SevenNet-l3i5 (machine-learned potential) gives Ba4PBiO (I4mm) (remark: without LO-TO splitting) a highest-frequency Γ mode without LO–TO splitting of 229 1/cm.

HISS predicts that NiGe (nickel germanide) (P4/nmm) (remark: without LO-TO splitting) has a highest-frequency Γ mode without LO–TO splitting of 288 1/cm.

TPSS predicts that HfAuCu (P4/nmm) has a cell volume per atom of 16.7 A^3/atom.

DFT-LDA gives Ti2CoNi3Al6 (I4mm) a computed bandgap energy of 0.00 eV.

CHGNet 0.3.0 (machine-learned potential) predicts that zinc-blende InP (F-43m) (+1% biaxial strain in the (110) plane) has a min. optical phonon freq. at Γ (imag. as negative) of 188.8 1/cm.

Experiment gives MnPd (CuAuI type, P4/mmm) an ordered moment of 4.4 μB (for Mn, 298 K, neutron diffraction). rSCAN predicts that L10 MnPd (P4/mmm) has a density of states within about 0.4 eV of the Fermi energy of 0.331 states/eV per atom and a largest local magnetic moment (spin contribution) of 4.123 μ_B.

r2SCAN meta-GGA gives RbCuSeTe2 (C2/c) (remark: without LO-TO splitting) a highest-frequency Γ mode without LO–TO splitting of 183 1/cm.

PET-OMat-S (machine-learned potential) gives TaV3P2 (tantalum vanadium phosphide) (I4mm) (remark: without LO-TO splitting) a highest-frequency Γ mode without LO–TO splitting of 419 1/cm.